r2SCAN meta-GGA gives bcc Ca (remark: not checked against measurements; the lattice has imaginary phonons at 295 K in one or more functionals) a Ca s-orbital share of the PDOS at E_F of 9 %, a Ca p-orbital share of the PDOS at E_F of 50 % and a Ca d contribution to the projected density of states at the Fermi level of 41 %.
B2GP-PLYP-D3(BJ)//ωB97X-D3(BJ) predicts that gaseous HfCl(OMe) (name: chloro(methoxo)hafnium) (remark: not checked against measurements) has a vertical detachment energy of the anion of 0.83 eV.
HSE06 on r2SCAN geometries gives an O atom (bonded to 1 Ga and 2 Zn; 3.21 Å from the defect) at an O vacancy holding one H (charge -1; as H on metal; the missing O was bonded to 2 In and 1 Ga; nearest metals In at 1.9 Å, Ga at 1.9 Å, In at 2.1 Å, Zn at 3.9 Å and Zn at 3.9 Å) in a-InGaZnO4 at a low density of 5.53 g/cm³ (remark: such values missed their lab check; a learned potential made the glass; metals trap two of the electrons, and in HSE06 such forms are almost never as stable as charge +1) an oxygen-17 quadrupolar coupling C_Q of -4.78 MHz.
transition-state theory on optB88-vdW//r2SCAN+rVV10 gives WCl5 adsorbed on a full inhibitor layer of acetylacetone (enol) (bound by Hacac + OH* → C5H7O2* + H2O; 3.6 per nm²), less one molecule per cell, on OH-terminated amorphous Al2O3 (7.2 OH nm⁻²) (supercell area 1.11 nm², p_gas = 10 Pa) (remark: not checked against measurements; one patch of a glass that a learned potential made; the slab has a lower form; with estimated vibrations) a log10 θ_eq of the intact molecule at 400 °C, neglecting reactions of -5.8.